HSE06 predicts that the (11-20) face of rhombohedral Ru2CoNi2Al3 (R3m) (10.2-Å-thick slab) has a theoretical band gap of 0.00 eV. LDA gives Sc2FeSiGe (C2/m) a theoretical band gap of 0.00 eV. r²SCAN gives a (100)-cut slab of IrNi3B2 (slab thickness ca. 11 Å, Miller indices {111} in the underlying cubic lattice, Co substitution at the outermost Ir positions) a theoretical band gap of 0.00 eV. HSE06 gives orthorhombic NbRh3Co3Al (Amm2) a theoretical band gap of 0.00 eV. r²SCAN gives monoclinic YScAlN3 (Cm) a theoretical band gap of 1.09 eV. HSE12s predicts that the (110) surface of Fe5CoNi4 (P4/mmm) (3.5 Å film) has a theoretical band gap of 0.00 eV. HISS+SOC gives the (110) face of tetragonal CdSiN2 (I-42d) (10.1-Å-thick slab) a theoretical band gap of 3.32 eV. PBEsol+DMFT predicts that the (11-20) face of hexagonal Co2PdNi (P-6m2) (3.8-Å-thick slab) has a theoretical band gap of 0.00 eV.